Crystal & Case & Theory & Remark & Quadrupole coupling constant CQ(²⁷Al) [MHz] & net spin within the atom's Voronoi cell [electrons] \\
\hline
wurtzite AlN & (Ge(Al)–Ca(Al)) defect complex, charge -1, spin 1/2, about C1 symmetry, nucleus: Al with 4 N at 1.88 to 1.90 Å, 5.15 Å from the atom with the most spin & PBEsol on HSE06 geometries & this charge is never the stable one & 1.76 & 0.004 \\